[binary-encounter-Bethe (BEB) theory on Hartree-Fock orbitals with an ωB97M-V threshold] gaseous MgCp(CF3), name: (cyclopentadienyl)(trifluoromethyl)magnesium (remark: not checked against measurements): incident electron energy at maximum ionization cross section = 86 eV
[ωB97M-V//r2SCAN+rVV10] fluorinated MgO(111), with 13.1 F per nm², reaction MgCl* + F* → Mg vacancy + MgFCl(g) at a top Mg atom (originally bonded to 3 O and 3 F), lateral cell area of 1.22 nm² (remark: not checked against measurements): ΔE_des of the etch product = 6.09 eV
[PBEsol] ruthenium monoaluminide (RuAl) (Pm3̄m, no. 221), random substitution of ruthenium by indium, 11.8 defects per 100 lattice sites, i.e. 24% of the Ru sublattice: typical In–In nearest-neighbor distance = 3.25 Å, typical dNN(In→Ru) = 2.87 Å, typical dNN(In→Al) = 2.69 Å, typical Ru–Ru nearest-neighbor distance = 3.03 Å, typical dNN(Ru→Al) = 2.50 Å, typical Al–Al nearest-neighbor distance = 2.78 Å
[r2SCAN] ordered Hf₀.₅Zr₀.₅O₂ (Pc, no. 7), Ti at the Hf position complexed with Y at the Zr position, polar orthorhombic, layer-by-layer Hf/Zr ordering on (001), defect charge -1: Bader effective charge of an individual O atom at a distance of 4.0 Å from the defect center = -1.35 e
[HSE06 on r2SCAN geometries] amorphous Ga-Zn oxide (Ga:Zn = 1:1), Ga atom (bonded to 4 O; 2.71 Å from the defect) at an O vacancy holding one H (charge -1; as H on metal; the missing O was bonded to 2 Ga and 1 Zn; nearest metals Ga at 1.2 Å, Ga at 1.8 Å, Zn at 2.1 Å, Ga at 3.4 Å and Ga at 3.7 Å) (remark: such values missed their lab check; a learned potential made the glass; metals trap two of the electrons; the sign means little, as η is near 1): ⁷¹Ga quadrupolar coupling constant C_Q = -24.9 MHz
[harmonic transition-state theory on RPBE//rev-vdW-DF2] reaction Rh(acac)(CO)2* → Rh(CH3C(O)CHC(CH2)O)(CO)2* + H* on Rh(100), acac: acetylacetonate: log10 k_fwd (s⁻¹) at 200 °C = 9.8, log10 k_fwd (s⁻¹) at 300 °C = 10.5, log10 k_fwd (s⁻¹) at 400 °C = 10.9, log10 kb (s⁻¹ per site, unit coverages) at 300 °C = 9.7, common logarithm of the reaction probability per molecule striking the surface from the gas at 300 °C = 0.0
[BEEF-vdW on rev-vdW-DF2 geometries] bare RuO2(110), ordered monolayer of the thiol C18H38S (R-SH → RS* + H*, R = octadecyl, H* on a surface anion), 5.1 molecules per nm², 2 per cell (remark: not checked against measurements; r2SCAN+rVV10's magnetism here may be an artefact; without spin, though the layer may be magnetic): grafting energy per molecule from the vapour onto the ungrafted surface (favourable when negative) = -2.56 eV
[harmonic transition-state theory on optB88-vdW//rev-vdW-DF2] reaction MoH2Cp2* + O* → MoH2(Cp)* + cyclo[CH(O)CHCHCHCH]* on Mo(111) (remark: the same calculation in rev-vdW-DF2 missed its lab check on barriers; an adsorbate's ring lies on the surface, and has nearly left its metal; the barrier may be far too high, as the path may not begin at the reactant's lowest pose; DFT didn't follow the whole path): log10 of the forward reaction rate per site in s⁻¹ at unit coverages and 200 °C = -9.5, log10 of the forward reaction rate per site in s⁻¹ at unit coverages and 300 °C = -5.5, log10 of the forward reaction rate per site in s⁻¹ at unit coverages and 400 °C = -2.7
[r2SCAN+rVV10] a free-standing (110) film of 10 cation layers cut from rock salt (Fm-3m) AlN, 2×2 cell, with 2 H2O taken up on each face per 46 Å² cell (remark: not checked against measurements): interlayer separation Δz between cation planes 1 and 2 (plane 1 at the surface, two-face average) = 1.314 Å, interlayer separation Δz between cation planes 2 and 3 (plane 1 at the surface, two-face average) = 1.495 Å, interlayer separation Δz between cation planes 3 and 4 (plane 1 at the surface, two-face average) = 1.397 Å, interlayer separation Δz between cation planes 4 and 5 (plane 1 at the surface, two-face average) = 1.440 Å, interlayer separation Δz between cation planes 5 and 6 (plane 1 at the surface, two-face average) = 1.414 Å
[r2SCAN+rVV10] fluorinated m-HfO₂(1̄11) at a coverage of 18.3 F atoms nm⁻², Hf atom (bonded to 4 I, and to 2 F of the surface) of intact adsorbed HfI4, adsorbed at a surface density of 0.76 × 10¹⁴ per cm² (remark: the surface is metastable, as it has a lower form; at best metastable, as a reacted form is lower; a bond of the surface opens): shortest Hf–I bond length = 2.68 Å, maximum Hf–I bond length = 3.06 Å, shortest Hf(adsorbate)–F(surface) bond length = 2.18 Å, longest adsorbate–surface Hf–F bond = 2.24 Å, vertical position with respect to the top non-H surface atom prior to adsorption = 1.5 Å
[PBEsol] α-In₂Se₃-type monolayer of Ga₂SSe₂ (S-Ga-Se-Ga-Se from the bottom), polar form with its fourfold metal at the bottom, uniform polarization reversal at fixed lattice (remark: not checked against measurements): switching barrier from the polar form = 113.99 meV per 5-atom cell, reverse switching barrier (reversed → polar) = 81.77 meV per 5-atom cell
[r2SCAN with semicore states] am-Ga₂O₃, O atom (bonded to 3 Ga at 1.80 to 1.89 Å), quenched structure 8, no defects (remark: such values missed their lab check; a learned potential made the glass): ¹⁷O quadrupolar coupling constant C_Q = 4.47 MHz
[TASK] As-vacancy defect near the interface of pseudomorphically strained In₀.₅Ga₀.₅As on InP(001), distance into In₀.₅Ga₀.₅As from interface 1: 0.8 Å, first coordination shell of 1 Ga and 3 In (remark: one site in one model; a metastable level in HSE06; the same calculation in HSE06 missed its lab check): +1/0 CTL relative to the In₀.₅Ga₀.₅As VBM = 0.52 eV, 0/-1 CTL relative to the In₀.₅Ga₀.₅As VBM = 0.49 eV
[rev-vdW-DF2] parallel-aligned GaS homobilayer with AbbA-BccB stacking order, 4 GPa pressure applied perpendicular to the layers, first letter is the lowest site, anion sites in capitals (remark: not checked against measurements): valence band edge referenced to the upper vacuum level = -5.909 eV, energy of the conduction band bottom with the top-side vacuum level set to zero = -4.118 eV
[transition-state theory on PBEsol] a single Ru adatom at a B step (with a triangular microfacet), with Ni in every third site of its edge, of Ru(0001) (remark: the same calculation in r2SCAN+rVV10 missed its lab check on barriers; a lower route may have been missed; functionals disagree on its spin; the added element's arrangement is assumed): hop frequency per pathway on the terrace at 25 °C = 2.6 s⁻¹, hop frequency per pathway on the terrace at 100 °C = 700 s⁻¹, hop frequency per pathway on the terrace at 250 °C = 420000 s⁻¹, hop frequency per pathway on the terrace at 400 °C = 1.5e+07 s⁻¹
[r2SCAN+rVV10//rev-vdW-DF2] Al(CH₃)₃ adsorbate on Al/Ni-terminated NiAl(110) with a preadsorbed dmap density of 2.4 nm⁻², 1.64 nm² cell, dmap: 1-dimethylamino-2-propoxide (remark: the same calculation in rev-vdW-DF2 missed its lab check on clean surfaces; the layer has a lower arrangement that the search missed; the clean surface's cell may differ in width; it binds differently on the clean surface): ΔE_ads relative to the clean surface (positive = weaker adsorption) = 0.65 eV
[LAK on r2SCAN geometries] amorphous oxide with a metal composition of In:Ga:Zn = 1:4:1, Zn atom (bonded to 4 O; 3.67 Å from the defect) at an O vacancy holding one H (charge -1; as H on metal; the missing O was bonded to 1 In, 1 Ga and 1 Zn; nearest metals Zn at 2.2 Å, Ga at 2.2 Å, In at 2.5 Å, Ga at 2.8 Å and Zn at 3.1 Å) (remark: such values missed their lab check; a learned potential made the glass; it may ionize in a larger cell; metals trap two of the electrons, and in HSE06 such forms are almost never as stable as charge +1): ⁶⁷Zn C_Q = 24.3 MHz
[RPBE + harmonic transition-state theory on rescaled rev-vdW-DF2 geometries and vibrations] N migration (outward) at ZrSi₂(021) (Si termination), axes c < a < b, weakest-bound atom of a 4.9 N atoms/nm² adlayer (3 per cell), others kept on the surface, from its most stable site 2.58–5.16 Å deep to its most stable site within 2.58 Å below the surface (remark: not checked against measurements; a lower route may have been missed): log₁₀(k/s⁻¹) at 200 °C = 7.7, log₁₀(k/s⁻¹) at 300 °C = 8.7, log₁₀(k/s⁻¹) at 400 °C = 9.3
[r2SCAN+rVV10] hydroxylated α-Al₂O₃(0001) (15.3 bridging OH/nm²), gain peak (mostly the O-H stretch of hydrogen-bonded OH bonded to two Al; the higher in wavenumber of 2 such) in the infrared difference spectrum (after less before, reacting groups only, field normal to the surface, 20 cm-1 line width) of the step O-H* + SiCl4 → O-SiCl3* + HCl, lateral cell size 1.4 nm² (remark: such values missed their lab check in r2SCAN+rVV10; the product may have lower forms): harmonic frequency = 3825 cm⁻¹
[binary-encounter-Bethe (BEB) theory on G0W0 levels//ωB97X-D3(BJ)] gaseous MoOCl(NMe2), name: chloro(dimethylamido)oxomolybdenum (remark: not checked against measurements; a ground state's spin is unsure): electron collisional ionisation rate coefficient in a Maxwellian plasma with kT_e = 2 eV = 5.9e-16 m³/s, electron collisional ionisation rate coefficient in a Maxwellian plasma with kT_e = 3 eV = 4.3e-15 m³/s, electron collisional ionisation rate coefficient in a Maxwellian plasma with kT_e = 5 eV = 2.6e-14 m³/s, electron collisional ionisation rate coefficient in a Maxwellian plasma with kT_e = 10 eV = 1.3e-13 m³/s
[r2SCAN+rVV10] zinc blende AlN with Ga on 4.17% of the cation sites and Lu on 4.17% of the cation sites, stress-free, one quasi-random Al44Ga2Lu2N48 cell: volume per cation = 21.31 Å3
[HSE06] C-type scandium sesquioxide, Al at the Sc position complexed with a vacant Sc site, in the lowest-lying minimum on its diffusion path (remark: a rival form or path lies close; the pair may not be bound; not checked against measurements): algebraically smallest eigenvalue of Pij, the elastic dipole tensor, in the -3 charge state with EF at the valence-band edge (positive if the crystal expands) = 1.0 eV, P2 (principal elastic dipole components ordered P1 ≤ P2 ≤ P3, positive = expansive), q = -3, EF = E_VBM = 2.2 eV, highest principal component of the elastic dipole tensor, P_max (charge state -3, Fermi level at the valence band maximum, positive for expansion of the host) = 7.1 eV
[HSE06-D3(BJ)//r2SCAN+rVV10] silanol-terminated SiO₂(101) in the α-cristobalite structure, αOH = 4.9 OH/nm² (single silanols only), reaction O-AlEt2* + OH → O-AlEt(OH)* + Et (ligand's substitution by a radical; following O-H* + AlEt3 → O-AlEt2* + C2H6; the grafted Al is bonded to one O and one OH of the surface), 1.63 nm² slab cell (remark: not checked against measurements; the surface has already gained unpaired spins): activation energy from the adsorbed state = 0.07 eV
[r2SCAN ΔSCF] m-phase HfO₂(010) film between TiN(001) contacts, Ti atom (bonded to 5 N at 2.05 to 2.13 Å and 1 O at 2.14 Å; bonded to the added O; 2.1 Å into the electrode from the electrode's outer plane) at interstitial O (2.3 Å into the electrode from the electrode's outer plane) in a stack (remark: atoms' shifts narrowly missed their lab check; one small model of the interface; the stack has a lower, rebuilt form; includes a wider rearrangement of the stack; atoms move off their sites): Ti 2p core-level shift relative to the same atom in the defect-free structure = 0.09 eV